Simulation summary

Crystal; Symmetry; Functional; Electronic band gap E_g at the r²SCAN+SOC level [eV]; expt.
Hg3Te2I2; I213, #199; r2SCAN with spin-orbit coupling; 1.67; Hg3Te2I2 (C2/c): band gap = 1.93 eV (direct)